| Formula | System | Theory | Remark | Thermochemical threshold energy at 0 K [eV] |
|---|---|---|---|---|
| GeF(OH)⁻ formation by electron attachment to gas-phase GeF2(OH) with loss of a neutral fluorine atom | - | r2SCAN-D4//ωB97X-D3(BJ) | not checked against measurements | 2.64 |
| gas-phase ion-pair formation e⁻ + C5Me5H → C10H15⁺ (SMILES [CH2]C1=C(C)C(C)C(C)=C1C) + H⁻ + e⁻ | parent molecule: pentamethylcyclopentadiene | PBE0-D3(BJ)//ωB97X-D3(BJ) | not checked against measurements | 9.58 |
| gas-phase ion-pair formation e⁻ + NHEt → NEt⁺ (rearranged) + H⁻ + e⁻ | parent molecule: ethylaminyl radical | ωB97M-V//ωB97X-D3(BJ) | not checked against measurements | 9.75 |
| gas-phase dissociative electron attachment e⁻ + Ta(NtBu)(NH2) → Ta(NH2)⁻ + NtBu | - | r2SCAN-D4//ωB97X-D3(BJ) | not checked against measurements | 5.54 |
| ion-pair production in the gas phase (e + Sn(SiH3)2 → Sn(SiH3)⁺ + SiH3⁻ + e) | - | PBE0-D3(BJ)//ωB97X-D3(BJ) | not checked against measurements | 8.05 |
| Cl⁺ fragment ion production via e⁻ + LaCl2Br → LaClBr + Cl⁺ + 2e⁻ in the gas phase | - | ωB97M-V//ωB97X-D3(BJ) | not checked against measurements | 18.40 |
| gas-phase ion-pair formation e⁻ + SeCl(OMe) → Se(OMe)⁺ + Cl⁻ + e⁻ | - | ωB97M-V//ωB97X-D3(BJ) | not checked against measurements | 7.79 |
| electron-induced cleavage of a free SnF4(OH2) molecule into neutral SnF4, the H2O⁺ fragment ion and 2 outgoing electrons | - | ωB97M-V//ωB97X-D3(BJ) | not checked against measurements | 13.20 |
| the gas-phase dissociative electron attachment e⁻ + dmbd → CH3C(CH2)CCH2⁻ + CH3 | parent molecule: 2,3-dimethyl-1,3-butadiene | r2SCAN-D4//ωB97X-D3(BJ) | not checked against measurements | 2.85 |
| the gas-phase dissociative ionization e⁻ + Mo(EtCp)(NO) → Mo(EtCp) + NO⁺ + 2 e⁻ | - | ωB97M-V//ωB97X-D3(BJ) | not checked against measurements; a ground state's spin is unsure | 12.60 |
| reaction WOCl(g) + e⁻ → WO⁺(g) + Cl⁻(g) + e⁻ | - | CCSD(T)//ωB97X-D3(BJ) | not checked against measurements; some of this molecule's thresholds have a large triples correction | 8.80 |
| gas-phase dissociative electron attachment e⁻ + RuMeF2 → RuF2⁻ + CH3 | - | CCSD(T)//ωB97X-D3(BJ) | not checked against measurements | -0.02 |
| the gas-phase dissociative ionization e⁻ + nBuSH → nBu + SH⁺ + 2 e⁻ | parent molecule: 1-butanethiol | PBE0-D3(BJ)//ωB97X-D3(BJ) | not checked against measurements | 13.44 |
| the gas-phase ion-pair formation e⁻ + MoCl2I → MoClI⁺ + Cl⁻ + e⁻ | - | r2SCAN-D4//ωB97X-D3(BJ) | not checked against measurements | 8.67 |
| gas-phase dissociative ionization e⁻ + BMeCl2 → BCl2⁺ + CH3 + 2 e⁻ | - | r2SCAN-D4//ωB97X-D3(BJ) | not checked against measurements | 11.65 |
| CFCl⁻ formation by electron attachment to gas-phase CFClI with loss of a neutral iodine atom | - | B2GP-PLYP-D3(BJ)//ωB97X-D3(BJ) | not checked against measurements | 0.22 |